## Ge2TeSe, 2D slab, uniaxially strained by +1% along a shortest lattice vector
GGA-PBE results
computed VBM–CBM gap: 0.9 eV

## TiNb (Cmmm)
GGA-PBEsol results
computed VBM–CBM gap: 0.0 eV

## SnGe (Cm), +1% (001) biaxial strain
PBEsol+SOC results
computed VBM–CBM gap: 0.0 eV

## LaAl2ScO6 (P3m1)
GW (G₀W₀@PBEsol) results
computed VBM–CBM gap: 4.3 eV